Calculated properties

Li8MnAg4 (space group Fmm2) by GGA-PBE → largest spin moment on one atom 3.820 μB
GaLiO4Si (space group #12), at 12 GPa by LDA → electron effective mass 0.44 m_e